HfSiO4 (space group #141), Br-on-O substitution by hybrid DFT (HSE06) => distance from the Br atom to its nearest neighbour, Si (charge +1) 2.16 Å, displacement of the Br atom from the lattice site (charge +1) 0.41 Å, distance from the Br atom to its nearest neighbour, Hf (charge -1) 2.44 Å, displacement of the Br atom from the lattice site (charge -1) 0.31 Å